Simulation summary

We ran r2SCAN+rVV10 on a free-standing (01-12) film of 8 cation layers cut from α (corundum, R-3c) Al2O3 (indexed on a 4.8 × 4.8 × 13.0 Å cell, 2×2 cell, bare, doped with 2 Mg for Al and 1 O vacancy per 97 Å² cell, dopants in the second cation layer) (remark: not checked against measurements; includes a move of the O vacancy to the surface) and found that its average effective coordination number (ECN) of magnesium atoms is 5.2, its average Mg bond length is 2.022 Å, its mean Bader charge qB of magnesium is 1.67 e, its nearest-neighbor Mg–Mg distance is 3.49 Å, its nearest oxygen vacancy–magnesium distance is 2.07 Å and its mean per-bond change in bond vector at large distances from the dopants is 0.00 Å.